CsVBr6 [C2/m], on the lattice of CsVCl6 / PBEsol / ⟨d_NN⟩: 2.544 Å / average distance from the Br site to the atoms in its nearest-neighbour shell: 2.406 Å
Al2STe2 [Imm2, #44] / r2SCAN (remark: doubtful: two programs disagree under PBEsol) / ⟨d_NN⟩: 2.378 Å / b-axis lattice constant: 12.06 Å / average distance from the Al site to the atoms in its nearest-neighbour shell: 2.197 Å
NaBaLaCl6 [P3], on the lattice of NaBaLaBr6 / HSE06 / ⟨d_NN⟩: 3.044 Å / average distance from the Cl site to the atoms in its nearest-neighbour shell: 3.436 Å
MgY3C [Pm-3m, #221], +3% strain along [110], no Poisson relaxation / r2SCAN / ⟨d_NN⟩: 2.719 Å / shortest bond length from Y to its first coordination sphere: 2.497 Å / distance from yttrium to the furthest atom in its first coordination sphere: 2.534 Å
ordered In0.5Ga0.5As0.25Sb0.75 [Pmm2, #25], +2% biaxial (100) strain at constant perpendicular cell length / r2SCAN / ⟨d_NN⟩: 2.690 Å / shortest bond length from Ga to its first coordination sphere: 2.582 Å / distance from gallium to the furthest atom in its first coordination sphere: 2.711 Å
PtCoO2 [R-3m, #166], +2.25% [0001]/[11-20] shear strain / r2SCAN / ⟨d_NN⟩: 1.918 Å / shortest bond length from Co to its first coordination sphere: 1.890 Å / distance from cobalt to the furthest atom in its first coordination sphere: 1.899 Å
rhombohedral alite (Ca3SiO5), -3.6% biaxial (10-10) strain at constant perpendicular cell length / PBEsol / ⟨d_NN⟩: 1.911 Å / shortest bond length from Ca to its first coordination sphere: 2.235 Å / distance from calcium to the furthest atom in its first coordination sphere: 2.443 Å
TaRh2B4 [Immm, #71], +1.5% strain along [001], no Poisson relaxation / r2SCAN / ⟨d_NN⟩: 2.034 Å / shortest bond length from B to its first coordination sphere: 1.830 Å / distance from boron to the furthest atom in its first coordination sphere: 1.853 Å
Hg5ZnS2Te4 [P3m1, #156], at the lattice parameters of Cd5ZnS2Te4 / r2SCAN / ⟨d_NN⟩: 2.635 Å / average nearest-neighbor distance at the 4-coordinate Hg site: 2.740 Å
ordered Ti0.5Zr0.5WN2 [Amm2, #38], at the lattice parameters of TiNbW2N4 / r2SCAN / ⟨d_NN⟩: 2.119 Å / average nearest-neighbor distance at the 6-coordinate Zr site: 2.241 Å
AuGeP2 [I-42d, #122], at the lattice parameters of CuGeP2 / r2SCAN / ⟨d_NN⟩: 2.279 Å / average nearest-neighbor distance at the 4-coordinate Au site: 2.324 Å
VWCN [Amm2, #38], at the lattice parameters of NbWCN / r2SCAN / ⟨d_NN⟩: 2.203 Å / average nearest-neighbor distance at the 6-coordinate V site: 2.227 Å
Ni3Co2Cu [P-3m1], on the lattice of Ti3Co2Cu / r2SCAN / ⟨d_NN⟩: 2.575 Å / average distance from the Ni site to the atoms in its nearest-neighbour shell: 2.762 Å
Zr2AuAs4 [P-4m2], on the lattice of Zr2CuAs4 / r2SCAN / ⟨d_NN⟩: 2.638 Å / average nearest-neighbor distance at the 4-coordinate Au site: 2.522 Å
SrYScTe4 [P2/m, #10], +2.4% biaxial (001) strain at constant perpendicular cell length / HSE06 / ⟨d_NN⟩: 3.056 Å / shortest bond length from Y to its first coordination sphere: 3.061 Å / distance from yttrium to the furthest atom in its first coordination sphere: 3.117 Å
MgP2 [I4122, #98], at the lattice parameters of MgAs2 / r2SCAN / ⟨d_NN⟩: 2.388 Å / average nearest-neighbor distance at the 4-coordinate P site: 2.467 Å
Nb2Ag [I4/mcm, #140], at the lattice parameters of Nb2Pd / r2SCAN / ⟨d_NN⟩: 2.584 Å / average nearest-neighbor distance at the 10-coordinate Ag site: 2.729 Å
BaZrSe3 [Cmmm, #65], at the lattice parameters of BaZrS3 / r2SCAN / ⟨d_NN⟩: 2.713 Å / average nearest-neighbor distance at the 2-coordinate Se site: 2.574 Å
TiSi2-type TiGe2, +1% biaxial (001) strain at constant perpendicular cell length / r2SCAN / ⟨d_NN⟩: 2.623 Å / shortest bond length from Ge to its first coordination sphere: 2.623 Å / distance from germanium to the furthest atom in its first coordination sphere: 2.953 Å
SrPtH2 [R-3m, #166] / HSE06 / ⟨d_NN⟩: 1.869 Å / a: 4.350 Å / lattice constant c: 12.44 Å / average nearest-neighbor distance at the 6-coordinate Sr site: 2.548 Å
MgCuZn2 [I-4m2, #119], at the lattice parameters of MgAgZn2 / PBEsol / ⟨d_NN⟩: 2.786 Å / average nearest-neighbor distance at the 12-coordinate Cu site: 2.821 Å
ordered In0.5Ga0.5S0.5Te0.5 [P-3m1, #164], -1.5% biaxial (0001) strain at constant perpendicular cell length / r²SCAN+D3(BJ) / ⟨d_NN⟩: 2.554 Å / shortest bond length from In to its first coordination sphere: 2.602 Å / distance from indium to the furthest atom in its first coordination sphere: 2.759 Å
TiCuPt [P63/mmc, #194], at the lattice parameters of TiIrPt / r2SCAN / ⟨d_NN⟩: 2.585 Å / average nearest-neighbor distance at the 14-coordinate Cu site: 2.841 Å
RbKAlF5 [Pmmm, #47], +3% [010]/[100] shear strain / r2SCAN / ⟨d_NN⟩: 2.057 Å / shortest bond length from Al to its first coordination sphere: 1.788 Å / distance from aluminum to the furthest atom in its first coordination sphere: 1.860 Å